Simulation summary

Compound & Case & Method & Remark & Result \\
\hline
sp²-bonded a-BN & reaction B-N + NH3 → B-NH2 + H-N of one molecule with one B-N bond, for one 1.47 Å B–N linkage taken as typical, its target B having 3 bonds to N and its leaving N bridging 3 B at 110° and 122° to the linkage, computed before adding the molecule & r2SCAN+rVV10 & the glass is a bond-switching model & Bader atomic charge Q of the attacked boron centre 2.27 e; Bader charge on the leaving N atom -2.25 e \\
SiBCN glass (H atomic fraction 8%, model stoichiometry Si$_{28}$B$_{24}$N$_{54}$C$_8$H$_{10}$) & reaction B-C + HF → B-F + H-C of one molecule with one B-C bond, at one 1.61 Å bond picked as typical, with the attacked B bonded to 2 N and 1 C, and the leaving C to 1 B and 3 Si at angles of 102°, 110° and 132° to the bond, with the molecule beside it, before it reacts & r2SCAN+rVV10 & the glass is a bond-switching model & Bader atomic charge Q of the attacked boron centre 2.18 e; Bader charge on the leaving C atom -2.75 e; Bader charge of the fluorine from the molecule -0.81 e; transferred-H Bader charge 0.71 e \\
amorphous Si$_{28}$B$_6$P$_4$O$_{75}$ (BPSG, 3 B : 2 P : 14 Si) & reaction B-O + H2 → B-H + H-O of one molecule with one B-O bond, at one 1.37 Å bond picked as typical, with the attacked B bonded to 3 O, and the leaving O to 1 B and 1 Si at an angle of 138° to the bond, before the molecule comes & r2SCAN+rVV10 & the glass is a bond-switching model & Bader atomic charge Q of the attacked boron centre 2.44 e; Bader charge on the leaving O atom -1.64 e \\
borosilicate glass with four B to 15 Si (modelled as Si30B8O72) & reaction B-O + H2O → B-OH + H-O of one molecule with one B-O bond, at one 1.37 Å bond picked for a low transition state, with the attacked B bonded to 3 O, and the leaving O to 1 B and 1 Si at an angle of 124° to the bond, with the molecule beside it, before it reacts & r2SCAN+rVV10 & the glass is a bond-switching model & Bader atomic charge Q of the attacked boron centre 2.46 e; Bader charge on the leaving O atom -1.63 e; Bader charge of the oxygen from the molecule -1.30 e; transferred-H Bader charge 0.67 e \\